First-principles data

HSE06 ΔSCF on r2SCAN geometries gives a F dopant on an O site in baddeleyite (zirconium dioxide) (charge +1, on the O site with 3 Zr at 2.05 to 2.16 Å, atom: Zr with 6 O at 2.05 to 2.24 Å and 1 F at 2.20 Å, 2.2 Å from the defect) (remark: such values missed their lab check, which had only other elements) a core-level Zr 3d binding-energy shift (relative to the perfect crystal) of 0.51 eV.